| Formula | System | Functional | Remark | Result |
|---|---|---|---|---|
| otherwise H-terminated Si(001)-(2×1) | reaction H2S(g) → SH* + H* (dissociative adsorption) at neighbouring atoms of two dimers in one row (bare Si and bare Si), 2.36 nm² cell | r²SCAN+rVV10 | this method missed its lab check on barriers; no saddle was found | activation energy relative to the initial point of the path 0.00 eV |
| low-cristobalite SiO₂(101) surface with 4.9 Cl per 100 Å² | etch step (*O)3SiCl + H2O(g) → (*O)2SiCl(OH) + *OH (H2O breaking the Si-O back bond), 1.63 nm² cell | r²SCAN+rVV10 | this method missed its lab check on barriers | activation energy from the adsorbed state 1.34 eV; ETS (relative to separated reactants) 1.05 eV; activation energy of the reverse reaction 1.19 eV; overall energy barrier (largest rise from any state to a later one) 1.34 eV |
| F/NH-terminated β-Si₃N₄(0001) (6.0 F/nm², 6.0 NH/nm²) | ligand transfer F* + AlCl(CH3)2 → CH3* + AlFCl(CH3), which hands CH3 to a top Si atom (originally bonded to 3 N and 1 F), 1.50 nm² cell | r²SCAN+rVV10 | this method missed its lab check on barriers; a higher saddle may lie on the way | activation energy from the adsorbed state 1.76 eV; ETS relative to the separated reactants 0.86 eV; reverse activation barrier relative to the adsorbed products 1.64 eV; overall activation barrier including product desorption (maximum energy increase from any state to a subsequent one) 1.76 eV |
| pristine α-Al₂O₃(0001) | reaction SiH3* → SiH2* + H* (further dissociation; following SiH3(NiPr2) → SiH3* + NiPr2*; the grafted Si is bonded to one O of the surface), 1.37 nm² cell | rev-vdW-DF2//r²SCAN+rVV10 | not checked against measurements | ΔE‡ 0.26 eV; reverse reaction barrier 0.74 eV |
| H-terminated Ge(110) (one H per surface Ge atom) | etch step (*Ge)(*GeH)2GeH + NF2(g) → (*Ge)(*GeH)2Ge• + NHF2(g) (NF2• taking H), 1.36 nm² cell | HSE06-D3(BJ)//r²SCAN+rVV10 | this method missed its lab check on barriers; semilocal DFT tends to lower or remove radicals' barriers | activation energy from the adsorbed state 0.33 eV; ETS (relative to separated reactants) 0.23 eV; Ea,rev (from adsorbed products) 0.61 eV; overall Ea (max. rise from any state to a later one, incl. desorption) 0.33 eV |
| fluorinated (1̄11) surface of monoclinic ZrO₂ with 18.0 F atoms per nm² | ligand transfer F* + SiHCl(CH3)2 → H* + SiFCl(CH3)2, which hands H to a top Zr atom (originally bonded to 5 F and 3 O), 1.33 nm² cell | ωB97M-V//r²SCAN+rVV10 | r2SCAN+rVV10 missed its lab check on barriers; the starting site has a lower form; the surface is metastable, as it has a lower form | activation energy from the adsorbed state 1.14 eV; ETS relative to the separated reactants 0.48 eV; reverse activation barrier relative to the adsorbed products 0.39 eV |
| clean GaAs (110) | reaction AsH2C(CH3)3(g) → AsHC(CH3)3* + H* (dissociative adsorption; AsHC(CH3)3 goes to the Ga atom and H to the As atom) at two top atoms that face each other across a trough (bare Ga and bare As), 1.35 nm² cell | ωB97M-V//r²SCAN+rVV10 | r2SCAN+rVV10 missed its lab check on barriers | activation energy from the adsorbed state 0.87 eV; TS energy vs. separated reactants -0.17 eV; reverse reaction barrier 0.34 eV |
| otherwise H-covered diamond(110) | reaction H(g) + SiH2Cl* → SiH2* + HCl(g) (abstraction by a radical) at a surface C atom, a neighbouring C bears H, 1.07 nm² cell | HSE06-D3(BJ)//r²SCAN+rVV10 | r2SCAN+rVV10 missed its lab check on barriers | activation energy from the adsorbed state 0.45 eV; TS energy vs. separated reactants 0.42 eV; Ea,rev (from adsorbed products) 0.59 eV; effective energy barrier including the desorption step (largest climb from any state to any later state) 0.45 eV |
| bare AlN(112̄0) | reaction Si2H6(g) → SiH3* + SiH3* (dissociative adsorption; SiH3 goes to the N atom and SiH3 to the Al atom) at two bonded surface atoms (bare Al and bare N), 1.07 nm² cell | rev-vdW-DF2//r²SCAN+rVV10 | r2SCAN+rVV10 missed its lab check on barriers; a higher saddle may lie on the way | activation energy from the adsorbed state 0.43 eV; energy of the transition state with respect to the infinitely separated reactants -1.19 eV; reverse barrier height 0.96 eV |
| fluorinated wurtzite ZnO(101̄0) with 11.9 F/nm² | ligand transfer F* + Ga(NMe2)3 → NMe2* + GaF(NMe2)2, which hands NMe2 to a top Zn atom (originally bonded to 4 F and 1 O), 1.34 nm² cell | r²SCAN+rVV10 | this method missed its lab check on barriers; a higher saddle may lie on the way; its electronic state is in doubt; the path was followed in a higher electronic state; the surface is metastable, as it has a lower form | activation energy from the adsorbed state 1.57 eV; ETS relative to the separated reactants -0.91 eV; reverse activation barrier relative to the adsorbed products 0.67 eV |
| adsorbate-free Si₀.₅Ge₀.₅(001)-(2×1) with its in-plane lattice constrained to that of Si (−2.0%) | reaction AsH3(g) → AsH2* + H* (dissociative adsorption; AsH2 goes to the Si atom and H to the Ge atom) at the two atoms of one dimer (bare Si and bare Ge), 2.36 nm² cell | rev-vdW-DF2//r²SCAN+rVV10 | r2SCAN+rVV10 missed its lab check on barriers; one random arrangement of the alloy | activation energy from the adsorbed state 0.69 eV; TS energy vs. separated reactants -0.08 eV; reverse reaction barrier 1.56 eV |
| HfF4(100) | ligand transfer F* + HI → I* + HF, which hands I to a top Hf atom (originally bonded to 6 F), 1.52 nm² cell | HSE06-D3(BJ)//r²SCAN+rVV10 | r2SCAN+rVV10 missed its lab check on barriers; a lower path may exist | activation energy from the adsorbed state 0.72 eV; ETS relative to the separated reactants 0.09 eV; reverse activation barrier relative to the adsorbed products 0.26 eV; overall activation barrier including product desorption (maximum energy increase from any state to a subsequent one) 0.84 eV |
| H-capped 4H-SiC(0001̄) | reaction Cl(g) + H* → HCl(g) (abstraction by a radical) at a surface C atom, 0.98 nm² cell | rev-vdW-DF2//r²SCAN+rVV10 | r2SCAN+rVV10 missed its lab check on barriers; a state is metallic, and so sensitive to the k-mesh; no saddle was found; the surface has already gained unpaired spins | activation energy from the adsorbed state 1.08 eV |